DFT results

Formula	System	Theory	Remark	Result
uncovered (110) face of tantalum	surface Ta atom (bonded to 10 Ta, and to Cl of the adsorbate; level with the adsorbate-free surface's top heavy atom; one of 5 alike) beside the adsorbed product of the step WCl5 → WCl4* + Cl*, surface coverage 0.81 nm⁻²	PBEsol ΔSCF on r2SCAN+rVV10 geometries	its lab check passed, but had no case like this; the product may have lower forms	E_B(Ta 4f7/2) (E_F = 0, calibrated to one experimental line) 21.97 eV; Ta 4f7/2 BE shift from the substrate signal 0.41 eV
clean, distorted cubic TaN(100) surface	surface Ta atom (bonded to 5 N, and to O of the adsorbate; 0.6 Å below the adsorbate-free surface's top heavy atom) beside intact adsorbed AlMe2(OiPr), surface coverage 0.65 nm⁻²	RPBE ΔSCF on r2SCAN+rVV10 geometries	its lab check passed, but had no case like this; the thin slab distorts; the surface is metastable, as it has a lower form; the slab is probably too thin, so it may be 0.4 eV off; its calibration, in a metal, may not carry over	E_B(Ta 4f7/2) (E_F = 0, calibrated to one experimental line) 23.86 eV